At the PBEsol+D3(BJ) level, Al$_{4}$PAs$_{3}$ [R3m] ((0001) plane strained biaxially by -1%) shows a calculated direct band gap of 2.149 eV.

At the r2SCAN+D3(BJ) level, CsNa$_{2}$H$_{3}$ [Immm] shows a calculated direct band gap of 3.842 eV.

At the HSE06 level, Mg2HgZn2Se5 [I-4m2] (at 1 GPa) shows a calculated direct band gap of 1.960 eV.

According to evGW0@PBEsol, HgAl$_{2}$Te$_{4}$ [P-42m] has a calculated direct band gap of 1.572 eV.